| Compound | Space group | System | Theory | Remark | Result |
|---|---|---|---|---|---|
| monoclinic HfO2 | P2_1/c | F–Nb complex (F_O–Nb_Hf), charge -1, spin 1/2, on the O site with 3 Hf at a mean 2.08 Å, about C1 symmetry, nucleus: O with 3 Hf at 2.12 to 2.20 Å and 1 Nb at 2.28 Å, 2.28 Å from the atom with the most spin | r2SCAN on HSE06 geometries | this charge is never the stable one | nuclear quadrupole coupling constant of ¹⁷O -0.93 MHz; N↑ − N↓ in the atom's Voronoi cell 0.045 electrons |
| monoclinic ZrO2 | P21/c | Cl on O's site next to interstitial F, charge -1, spin 1/2, on the O site with 3 Zr at a mean 2.09 Å, about C1 symmetry, nucleus: O with 4 Zr at 2.13 to 2.23 Å, 2.17 Å from the atom with the most spin | r2SCAN on HSE06 geometries | - | nuclear quadrupole coupling constant of ¹⁷O -0.90 MHz; N↑ − N↓ in the atom's Voronoi cell 0.034 electrons |
| corundum (Al2O3) | - | N–Cu complex (N_O–Cu_i), charge -1, spin 1/2, about C1 symmetry, nucleus: O with 4 Al at 1.85 to 2.08 Å, 2.08 Å from the atom with the most spin | PBEsol on HSE06 geometries | this charge is never the stable one; the sign means little, as η is near 1 | nuclear quadrupole coupling constant of ¹⁷O 2.10 MHz |
| beta-Ga2O3 | - | Be–Fe complex (Be_Ga–Fe_Ga), charge -1, spin 5/2, on the Ga site with 4 O at a mean 1.84 Å and the Ga site with 6 O at a mean 2.00 Å, about C1 symmetry, nucleus: O with 3 Ga at 1.86 to 2.08 Å and 1 Fe at 2.07 Å, 2.07 Å from the atom with the most spin | r2SCAN on HSE06 geometries | - | nuclear quadrupole coupling constant of ¹⁷O -2.50 MHz; N↑ − N↓ in the atom's Voronoi cell 0.089 electrons |
| rutile GeO2 | - | Fe substituting for Ge (Fe_Ge), charge -1, spin 5/2, about D2h symmetry, nucleus: O with 3 Ge at 1.87 to 1.90 Å, 4.44 Å from the atom with the most spin, mean of 8 alike | r2SCAN on HSE06 geometries | - | nuclear quadrupole coupling constant of ¹⁷O 7.89 MHz; N↑ − N↓ in the atom's Voronoi cell 0.004 electrons |
| bixbyite Y2O3 | - | oxygen–yttrium divacancy (v_O–v_Y), charge 0, spin 1/2, on the Y site with 6 O at a mean 2.28 Å, about C1 symmetry, nucleus: O with 3 Y at 2.28 to 2.39 Å, with the most spin | r2SCAN on HSE06 geometries | this charge is never the stable one | nuclear quadrupole coupling constant of ¹⁷O -13.6 MHz; N↑ − N↓ in the atom's Voronoi cell 0.790 electrons |
| rutile (TiO2) | - | Co substituting for Ti (Co_Ti), charge -1, spin 2, about D2h symmetry, nucleus: O with 2 Ti at 1.90 Å and 1 Co at 2.01 Å, 2.01 Å from the atom with the most spin, mean of 4 alike | r2SCAN on HSE06 geometries | the ground state is unsure | nuclear quadrupole coupling constant of ¹⁷O -1.66 MHz; N↑ − N↓ in the atom's Voronoi cell 0.117 electrons |
| wurtzite ZnO | P63mc | Re on Zn's site, charge +2, spin 3/2, about Cs symmetry, nucleus: O with 1 Re at 1.98 Å and 3 Zn at 1.99 to 2.09 Å, 1.98 Å from the atom with the most spin, mean of 2 alike | r2SCAN on HSE06 geometries | - | nuclear quadrupole coupling constant of ¹⁷O -3.17 MHz; N↑ − N↓ in the atom's Voronoi cell 0.147 electrons |
| tetragonal SrTiO3 | I4/mcm | Zn substituting for Ti (Zn_Ti), charge -1, spin 1/2, about C1 symmetry, nucleus: O with 1 Ti at 1.82 Å, 1 Zn at 2.05 Å and 4 Sr at 2.68 to 2.84 Å, 2.93 Å from the atom with the most spin, mean of 2 alike | r2SCAN on HSE06 geometries | this charge is never the stable one; some of the distortion may be the host's own | nuclear quadrupole coupling constant of ¹⁷O -1.17 MHz; N↑ − N↓ in the atom's Voronoi cell 0.014 electrons |
| ZrSiO4 | I41/amd | P on Si's site, charge -2, spin 1/2, about C1 symmetry, nucleus: O with 2 Zr at 1.92 to 2.02 Å, 2.67 Å from the atom with the most spin | r2SCAN on HSE06 geometries | this charge is never the stable one | nuclear quadrupole coupling constant of ¹⁷O 1.31 MHz; N↑ − N↓ in the atom's Voronoi cell 0.027 electrons |
| HfZrO4 | Pc | S on O's site, polar orthorhombic phase, Hf and Zr in alternate (001) planes, charge +1, spin 1/2, on the O site with 2 Hf and 1 Zr at a mean 2.11 Å, about C1 symmetry, nucleus: O with 2 Hf at 2.07 to 2.20 Å and 1 Zr at 2.17 Å, 2.6 Å from the atom with the most spin | DD-PBE0 on HSE06 geometries | this charge is never the stable one; the sign means little, as η is near 1 | nuclear quadrupole coupling constant of ¹⁷O -1.04 MHz |
| MgO | Fm-3m | Sc on Mg's site, charge 0, spin 1/2, about D4h symmetry, nucleus: O with 5 Mg at 2.08 to 2.13 Å and 1 Sc at 2.14 Å, 2.14 Å from the atom with the most spin, mean of 2 alike | r2SCAN on HSE06 geometries | a mean over unlike nuclei or directions; another electronic state than HSE06's; not a gapped ground state in this method | nuclear quadrupole coupling constant of ¹⁷O 0.61 MHz; N↑ − N↓ in the atom's Voronoi cell 0.036 electrons |